Calculated properties

At the r2SCAN level, ordered HgS0.2Se0.2Te0.6 in No. 160 shows a wavenumber of the lowest-lying optical phonon at the Brillouin zone centre (negative if imaginary) of 13.11 cm⁻¹.

At the r2SCAN level, Cd7Se3Te4 in R3m shows a wavenumber of the lowest-lying optical phonon at the Brillouin zone centre (negative if imaginary) of 17.05 cm⁻¹.

At the vdW-DF-cx level, solid hydrogen peroxide (HO) in P41212 (at 6 GPa) shows a wavenumber of the lowest-lying optical phonon at the Brillouin zone centre (negative if imaginary) of 135.7 cm⁻¹.

According to HSE06, Sr2CuO3 in Immm (-2% uniaxial strain along [001]) has a wavenumber of the lowest-lying optical phonon at the Brillouin zone centre (negative if imaginary) of 120.5 cm⁻¹.

At the PBEsol level, PtAg2In in No. 119 (remark: doubtful: it relaxed to a cell whose proportions differ from the given one's by over 8%) shows a wavenumber of the lowest-lying optical phonon at the Brillouin zone centre (negative if imaginary) of 92.63 cm⁻¹, a phonon-induced electrical resistivity parallel to the basal plane at 300 K of 7.283 micro-ohm cm, a c-axis resistivity due to electron-phonon scattering at 300 K of 5.029 micro-ohm cm, a total EPC strength λ of 0.282 and an electron mean free path λ (300 K) of 15.88 nm.

At the MACE-MPA-0 (machine-learned potential) level, orthorhombic PtSi in No. 62 (+2% uniaxial strain along [001], other dimensions held) shows a wavenumber of the lowest-lying optical phonon at the Brillouin zone centre (negative if imaginary) of 19.56 cm⁻¹.

According to SevenNet-0 (machine-learned potential), CuCd2InSe4 in No. 8 (+2% biaxial strain in the (010) plane) has a wavenumber of the lowest-lying optical phonon at the Brillouin zone centre (negative if imaginary) of 34.92 cm⁻¹.

At the MACE-MPA-0+D3(BJ) (machine-learned potential) level, CaMg2Se3 in No. 164 shows a wavenumber of the lowest-lying optical phonon at the Brillouin zone centre (negative if imaginary) of 83.65 cm⁻¹.